Simulation summary

r2SCAN+rVV10 predicts that AlNaTe2 (No. 122) has a theoretical density of 3.84 g/cm3, an energy above the convex hull of competing phases of 8 meV per atom and an atomisation energy per atom of 3.27 eV atom⁻¹.
r2SCAN+rVV10 predicts that Ag4LiS10Tl5 (No. 82) has a K0 of 51 GPa.